Computed values

Calculations on substitutional titanium on the silicon site adjacent to a silicon-site vacancy in 4H-SiC (4H polytype, charge -3, spin 1/2, on the hexagonal site of Si and the quasi-cubic site of Si, about C1 symmetry, nucleus: Ti with 4 C at 1.85 to 2.19 Å, part of the defect, 4.32 Å from the atom with the most spin) with PBEsol on HSE06 geometries (remark: not checked against measurements) yield an e²qQ/h of ⁴⁷Ti of -50.7 MHz.

Calculations on the reaction O-[C5H13O2Si]* + HfCp(NMe2)3 → O-Hf(C5H5)(NMe2)2* + [C5H13O2Si]NMe2 (HfCp(NMe2)3 = (cyclopentadienyl)tris(dimethylamido)hafnium) at a full inhibitor layer of trimethoxy(propyl)silane (bound by Si(nPr)(OMe)3 + H* → SiC5H13O2* + CH4O; 2.8 per nm²), less one molecule per cell, on amorphous SiO2 with 4.1 OH per nm² (1.45 nm² cell) with rev-vdW-DF2//r2SCAN+rVV10 (remark: not checked against measurements; one patch of a glass that a learned potential made; the separated products may be too high; the slab has a lower form) yield an E(separated products) − E(separated reactants) of 0.11 eV.

Calculations on an F atom (in C4F4; bonded to C; F-C 1.30 Å) of reacted hexafluorobutadiene (split into C4F4 (on O and Zr) and 2 × F (on Zr)) on bare (-111) surface of monoclinic ZrO2 (coverage 0.75 × 10¹⁴ cm⁻²) with HSE06 ΔSCF on r2SCAN+rVV10 geometries (remark: not checked against measurements; other products may be lower) yield a F 1s BE relative to that of F bound to C in C4F6 vapor (1.31 Å from the adjacent heavy atom) of -1.42 eV.

With transition-state theory on ωB97M-V//r2SCAN+rVV10, we obtain for the reaction Si-H* + Ge2H6 → Si-GeH3* + GeH4 on H/Si(100)-(2×1) at one H per dimer atom (at a gas pressure of 10 Pa, in a 1.18 nm² simulation cell) (remark: r2SCAN+rVV10 missed its lab check on sticking probabilities; with estimated vibrations) a lg(k/s⁻¹) for the reaction starting from the adsorbed state, 250 °C of -13.5.

Calculations on H adatom on Ir(111) precovered with 7.8 CH per nm² (simulation cell of 1.03 nm² in the surface plane) with rev-vdW-DF2 yield a Bader charge on the adsorbate (net) of -0.08 e, an adsorption-induced work function shift Δφ of -0.01 eV and a top harmonic vibrational frequency of the adsorbed species of 2091 cm-1.

Calculations on the reaction Cl* + AsH3 → AsH2* + HCl on Si0.5Ge0.5(100)-(2×1), with one Cl on each dimer atom (1.22 nm² cell, gas at 10 Pa) with transition-state theory on ωB97M-V//r2SCAN+rVV10 (remark: r2SCAN+rVV10 missed its lab check on sticking probabilities; one random arrangement of the alloy) yield a log10(r_net / s⁻¹) per site at 150 °C, competing reactions neglected of -10.7, a log10(r_net / s⁻¹) per site at 250 °C, competing reactions neglected of -8.4, a log10(r_net / s⁻¹) per site at 350 °C, competing reactions neglected of -6.8 and a log10(r_net / s⁻¹) per site at 450 °C, competing reactions neglected of -5.7.

Calculations on the gas-phase oxidative addition Rh(acac)(cod) + SiH4 → RhH(SiH3)(acac)(cod) (acac: acetylacetonate, cod: 1,5-cyclooctadiene) with transition-state theory with Eckart tunneling on PBE0-D3(BJ)//ωB97X-D3(BJ) (remark: the same calculation in ωB97M-V missed its lab check on rates; may be far slower at low pressure) yield a log10 rate constant (cm3 molecule-1 s-1, 100 °C, high-P limit) of -17.7, a log10 rate constant (cm3 molecule-1 s-1, 200 °C, high-P limit) of -16.8, a log10 rate constant (cm3 molecule-1 s-1, 300 °C, high-P limit) of -16.2 and a log10 rate constant (cm3 molecule-1 s-1, 400 °C, high-P limit) of -15.8.

With ωB97M-V/SMD//B3LYP-D4, we obtain for the oxidation of the Ga–As bond in the GaAs cluster model GaCl2(H2O)-AsH2 by Br2 in aqueous solution (3 more waters included explicitly, 1 mol dm⁻³ etchant, oxidation proceeds stepwise) (remark: this method missed its lab check; the change with temperature is unreliable; the metal has fewer neighbors than in many solids, so may react far more easily than its film; the metal may hold too few waters; ωB97M-V's barriers on metals are below measured ones) a free energy of activation ΔG_act (80 °C, max. rise from reactants or any prior minimum) of 108.4 kJ mol⁻¹ and a common logarithm of the transition-state theory (TST) rate per bond per second in 1 molar etchant at 80 °C of -3.2.

With HSE06 on r2SCAN geometries, we obtain for S_N at the (0001) I2 stacking fault in hexagonal InN [P63mc] (charge state +1) (remark: not checked against measurements) a dopant segregation energy at the site closest to the fault plane, taken from the side of the polar fault with the lower dopant energy, negative values meaning segregation is favored of -0.027 eV and a dopant segregation energy at the most favorable site near the fault, taken from the side of the polar fault with the lower dopant energy, negative values meaning segregation is favored of -0.041 eV.

With r2SCAN meta-GGA, we obtain for a free-standing (100) slab, 1.07 nm thick, of cubic Cu [Fm-3m] (6 atomic planes, ordered array of 7.8 H adatoms per nm² on the upper surface, at 300 K, current flow in the [011] direction, resolved by projecting onto atom-centered spheres) a G_ads/G_total (ballistic, adsorbed H) of 0.9 %, a layer-resolved ballistic conductance fraction (layer 1 from the top) of 15.3 %, a layer-resolved ballistic conductance fraction (layer 2 from the top) of 17.2 %, a layer-resolved ballistic conductance fraction (layer 3 from the top) of 18.2 %, a layer-resolved ballistic conductance fraction (layer 4 from the top) of 16.9 % and a layer-resolved ballistic conductance fraction (layer 5 from the top) of 16.1 %.

With LAK on r2SCAN geometries, we obtain for an O atom (bonded to 1 In and 3 Zn; 2.92 Å from the defect) at an O vacancy holding two H (charge +2; as one H on metal and a hydroxyl; the missing O was bonded to 1 In and 2 Zn; nearest metals Zn at 1.9 Å, In at 2.2 Å, Zn at 2.4 Å, In at 3.1 Å and Zn at 3.6 Å) in amorphous InGaZnO_x (In/Ga/Zn molar ratio 2/1/3) (remark: such values missed their lab check; a learned potential made the glass) a C_Q (e²qQ/h) of ¹⁷O of 1.59 MHz.

Calculations on substitutional gold in cubic W [Im-3m] with PBEsol + defect scattering theory yield a Δρ0/c in the dilute limit of 9.04 μΩ cm per at.%.